Calculated properties

Task: estimate the r2SCAN molecular dynamics result for the recoil ejection of SiF3 from the surface of hydrogen-terminated silicon (110) surface (one H per topmost atom) after uptake of 3.2 HF per square nanometer (5.712 eV center-of-mass recoil of SiF3 along the outward normal, with its Si atom 0.97 Å below the highest atom and 1 Si-Si bond to the substrate, cell area 1.25 nm², T = 0 K, one trajectory).
Answer: maximum retarding force on the recoiling SiF3 fragment 2.28 eV/Å, SiF3 displacement along the outward normal at peak force 0.91 Å, angle of departure from the surface normal as the recoiling SiF3 comes clear 19 °, translational kinetic energy of SiF3 parallel to the surface at the moment of escape 0.09 eV, internal kinetic energy E_kin,int of SiF3 on clearing the surface 0.13 eV and kinetic energy of the substrate when the SiF3 group clears the surface 0.45 eV